Simulation summary

At the DFT-r2SCAN level, the (1 1 0) facet of InCu3O2 (space group Cmce) (9.2 Å film) shows a surface energy per unit area of 0.60 J/m².
At the DFT-PBEsol level, the (0 0 1) facet of Sr2CuP2O8 (space group C2/m) (6.3 Å film) (remark: not the ground state) shows a surface energy per unit area of 0.37 J/m².
At the DFT-r2SCAN level, the (1 0 0) facet of MgLa2 (space group Cmcm) (3.8 Å film) shows a surface energy per unit area of 0.85 J/m².
At the r2SCAN+SOC level, the (1 0 0) facet of ordered Cd0.5Zn0.5S (space group P-4m2) (17.7 Å film) (remark: doubtful: it includes the strain energy of another functional's geometry) shows a surface energy per unit area of 0.48 J/m².
According to r2SCAN+D3(BJ)-ATM, the (101) surface of AgBiOSe (space group P4/nmm) (3.7 Å film) has a surface energy per unit area of 0.60 J/m².
According to DFT-r2SCAN, the (11-20) facet of Ru2CoCu (space group P-6m2) (5.2 Å film) has a surface energy per unit area of 2.49 J/m².
According to PET-MAD-S 1.6 (machine-learned potential), the (0 1 0) facet of Sc6PtSe5 (space group C2/m) (17.2 Å film) has a surface energy per unit area of 0.79 J/m².
According to r2SCAN+SOC, the (0001) facet of Pd6AuIn8 (space group R-3) (11.0 Å film) (remark: doubtful: it includes the strain energy of another functional's geometry) has a surface energy per unit area of 0.92 J/m².